{"formula": "TiCu2", "sg": "P6/mmm", "case": "Zr substituting for Ti, 1 in 9", "xc": "r2SCAN+rVV10", "electronic density of states near the Fermi level (within about 0.4 eV) [states/eV per atom]": 0.646}
{"formula": "Cr2TaW", "sg": "Fm-3m, #225", "case": "(1 1 0) facet, 6.4 Å film", "xc": "r2SCAN+rVV10", "work function φ [eV]": 4.92}
{"formula": "Zr4GaSi", "sg": "P4/mcc", "case": "(101) surface, 6.2 Å film", "xc": "PBEsol", "surface energy per unit area [J/m2]": 2.03}
{"formula": "Ge4NiOsY2", "sg": "Pm, #6", "xc": "HSEsol", "electronic density of states near the Fermi level (within about 0.4 eV) [states/eV per atom]": 0.390}
{"formula": "Ga5Rh6Sc", "sg": "C2/m, #12", "case": "neutral Sc-on-Rh antisite defect (next to 7 Ga, 6 Rh and 1 Sc), 36-atom cell", "xc": "r2SCAN+D3(BJ)-ATM", "electronic density of states near the Fermi level (within about 0.4 eV) [states/eV per atom]": 0.377}
{"formula": "diamond cubic Si", "sg": "Fd-3m", "xc": "r²SCAN", "length of lattice vector a [Å]": 5.445, "experimental value": "a = 5.4 Å (diamond)"}
{"formula": "W2TiMoSi4", "sg": "Pmm2", "case": "neutral Ti vacancy (next to 6 Si, 2 Ti and 4 W), 32-atom cell, from the pure elements", "xc": "r2SCAN+SOC", "E_f [eV]": 2.18}
{"formula": "AsNi5Te2", "case": "P atom occupying an As lattice site in a sheet, 1 in 4", "xc": "MS-PBEl", "remark": "doubtful: it includes the strain energy of another functional's geometry", "energy of substitution [eV]": -0.47}
{"formula": "NiAuSnSb", "sg": "P3m1", "case": "(11-20) surface, 10.3 Å film", "xc": "optB86b-vdW", "work function φ [eV]": 4.69}
{"formula": "Al2AsInSb2", "sg": "P1, #1", "xc": "r²SCAN", "length of lattice vector a [Å]": 4.333, "lattice parameter b [Å]": 7.521, "unit-cell parameter c [Å]": 11.49}
{"formula": "Ca2O7Ru2", "sg": "I41/amd, #141", "case": "Cl atom occupying an O lattice site (next to 4 Ca), 1 in 28", "xc": "AM05", "electronic density of states near the Fermi level (within about 0.4 eV) [states/eV per atom]": 0.545}
{"formula": "AgLuTe2", "sg": "P-421m, #113", "case": "(1 0 0) facet, 13.7 Å film", "xc": "r²SCAN", "E_vac − E_VBM [eV]": 5.64}
{"formula": "ClIPb", "sg": "P3m1, #156", "case": "sheet, 2 layers", "xc": "rev-vdW-DF2", "remark": "doubtful", "CBM depth below vacuum [eV]": 3.99}
{"formula": "CoPd2", "sg": "C2/m, #12", "case": "(1 0 0) facet, 19.4 Å film", "xc": "MEAM (force field)", "surface energy per unit area [J/m2]": 1.95}
{"formula": "ordered Sc0.1Ga0.1In0.6Al0.2N", "sg": "C2, #5", "xc": "HSE06", "computed band-gap energy [eV]": 1.57}
{"formula": "L12 Rh3Ta", "sg": "Pm-3m, #221", "xc": "optB88-vdW", "electronic density of states near the Fermi level (within about 0.4 eV) [states/eV per atom]": 0.602}